First-principles data

Mg3VRh4 (R-3m, #166) was studied in r²SCAN, where its electronic density of states near the Fermi level (within about 0.2 eV) equals 0.436 states/eV per atom.

Within DFT-LDA, Au2CuIn2 (C2/m) is found to have an electronic density of states near the Fermi level (within about 0.2 eV) of 0.297 states/eV per atom.